Simulation summary

a (001)-oriented InBa4O surface (I41/a, no. 88) (9.0 Å film) was studied in r2SCAN meta-GGA, where its work function equals 2.01 eV.